Simulation summary

Task: estimate the hybrid DFT (HSE06) result for triclinic C14H19N (P-1, triclinic).
Answer: computed E_gap 4.79 eV

Task: estimate the DFT (r2SCAN) result for cubic Co2IrSi (F-43m, cubic).
Answer: plasma frequency 5.23 eV, rms Fermi velocity ⟨v_F²⟩^(1/2) 4.46 ×10⁵ m/s, figure of merit ρ0λ 12.5 ×10⁻¹⁶ Ω m² and transport spin polarization 94 %

Q: What does DFT (r2SCAN) give for orthorhombic MoPZr (Pnma, orthorhombic)?
A: The formation energy from the elements is -0.99 eV atom⁻¹.

Q: What does DFT (r2SCAN) give for tetragonal MnNi12Zn3 (P4/mmm, tetragonal)?
A: The per-atom electron population of the occupied Mn(3d) states is 5.7, the occupied Mn 3d band centre relative to EF is -2.61 eV, the per-atom electron population of the occupied Ni(3d) states is 8.9, the occupied Ni 3d band centre relative to EF is -1.94 eV, the per-atom electron population of the occupied Zn(3d) states is 10 and the occupied Zn 3d band centre relative to EF is -7.29 eV.

Q: What does DFT (r2SCAN) give for C40 CrSi2 (P6222, hexagonal)?
A: The average partial charge on chromium by Bader partitioning is 0.42 e and the average partial charge on silicon by Bader partitioning is -0.21 e.

Task: estimate the r²SCAN+rVV10 result for triclinic C26H24N6O8 (P-1, triclinic).
Answer: average electron effective mass 5.30 m₀

Q: What does r²SCAN+rVV10 give for tetragonal La4O2P3Sr2 (I4/mmm, tetragonal)?
A: The spectral position of the reflectivity minimum is 570 nm and the dip reflectance is 22 %.

Q: What does DFT (r2SCAN) give for orthorhombic AlNi2Ti3 (Pmc21, orthorhombic)?
A: The formation energy from the elements is -0.36 eV atom⁻¹.

Task: estimate the r²SCAN+U result for trigonal Br6MgRbU (P-31c, trigonal).
Answer: μ0M 0.10 T

Task: estimate the DFT (r2SCAN) result for HfZrFeIr (F-43m).
Answer: shortest Hf–Fe bond length 2.80 Å, shortest Zr–Fe bond length 2.80 Å and shortest Zr–Ir bond length 2.80 Å

Task: estimate the r²SCAN+U+rVV10 result for orthorhombic Br5ClRb2W (Fmm2, orthorhombic).
Answer: b-axis hole mass mh,b 4.5 m₀, c-axis hole effective mass 6.6 m₀ and effective mass of holes in the a direction 11 m₀

Q: What does DFT (r2SCAN) give for ZrNb3(PO4)6 (R3)?
A: The per-atom electron population of the occupied Zr(4d) states is 1.6, the occupied Zr 4d band center relative to the valence band maximum is -7.20 eV, the per-atom electron population of the occupied Nb(4d) states is 2.4, the occupied Nb 4d band center relative to the valence band maximum is -7.15 eV, the per-atom electron population of the occupied P(3p) states is 1.0 and the occupied P 3p band center relative to the valence band maximum is -8.59 eV.

Q: What does DFT (r2SCAN) give for cubic Cu2GaHf (Fm-3m, cubic)?
A: The formation energy from the elements is -0.28 eV atom⁻¹.

Q: What does DFT (r2SCAN) give for HfNbCu (P4/nmm)?
A: The cell volume per atom is 17.1 Å3/atom.

Task: estimate the r²SCAN shifted to the HSE06 gap result for triclinic As2Cu5O12 (P-1, triclinic).
Answer: n∞ 2.67, ε∞ 7.11, index of refraction n for 589 nm light 3.62, Δn (long-wavelength limit) 0.532, birefringence at 589 nm 1.251 and direct absorption onset at α = 1 μm⁻¹ 1.91 eV

Q: What does DFT (r2SCAN) give for triclinic Fe4Ni7Pd (P-1, triclinic)?
A: The partial DOS of Fe 3d states at EF per eV and Fe atom is 0.67, the partial DOS of Ni 3d states at EF per eV and Ni atom is 0.61 and the partial DOS of Pd 4d states at EF per eV and Pd atom is 0.45.

Q: What does DFT (r2SCAN) give for tetragonal AuPd2Zn5 (I4/mmm, tetragonal)?
A: The mean Pd Bader volume is 16.7 Å^3, the mean Au Bader volume is 21.2 Å^3 and the mean Zn Bader volume is 12.3 Å^3.

Q: What does hybrid DFT (HSE06) give for KCdNpCl6 (P-31c)?
A: The computed minimum direct band gap is 3.41 eV.

Task: estimate the DFT (r2SCAN) result for Rb2Hg7 (P-3m1).
Answer: bare conduction-electron plasma energy Ep 3.51 eV, lowest principal unscreened plasma frequency 3.44 eV, first (lowest) plasmon energy 6.54 eV, solar-weighted absorptance of an optically thick sample 50 %, light transmittance τv of a 10 nm layer 42 % and spectral width of the hyperbolic regime 0.00 eV

Task: estimate the DFT (r2SCAN) result for Ag2ZnBi (P4/mmm) (remark: metallic, and in good metals electrons carry most of the heat).
Answer: B/G 4.49, longitudinal acoustic velocity 3.11 km s⁻¹, shear sound velocity 1.29 km s⁻¹, average sound velocity 1.46 km s⁻¹, Debye temperature 160 K and lower limit of lattice thermal conductivity 0.43 W/(m K)

Q: What does DFT (r2SCAN) give for LaMnGa3 (I-4m2)?
A: The Im ε_inter at ħω = 0.5 eV is 27, the Im ε_inter at ħω = 0.75 eV is 25, the Im ε_inter at ħω = 1 eV is 36, the Im ε_inter at ħω = 1.25 eV is 29, the Im ε_inter at ħω = 1.5 eV is 27 and the Im ε_inter at ħω = 2 eV is 23.

Task: estimate the DFT (r2SCAN) result for monoclinic ordered Ga0.75Al0.25N (Cm, monoclinic).
Answer: G 118 GPa, Young's modulus E 296 GPa, ν 0.25, density 5.45 g/cm3, bulk modulus under hydrostatic loading 201 GPa and universal anisotropy factor AU 0.11

Q: What does DFT (r2SCAN) give for tetragonal CaCu4Zn8 (I4/mmm, tetragonal)?
A: The magnitude of the Cu quadrupole coupling constant is 12.6 MHz and the highest NQR transition frequency for Cu is 6.33 MHz.

Q: What does DFT (r2SCAN) give for AgGa4 (Imma)?
A: The lightness in the CIE L*a*b* color space is 93, the a* value is 0.00, the b* (CIELAB color) is 0.00 and the C*ab is 0.00.